First-principles data

Q: What does MVS give for the (100) facet of SrMg2PtGa [I4mm] (6.6-Å-thick slab)?
A: The electron work function is 3.30 eV.

Q: What does PBEsol give for Te at the Sb position (Te_Sb) in a sheet of SbSeO (sublattice concentration 1/10)?
A: The electron work function is 4.79 eV.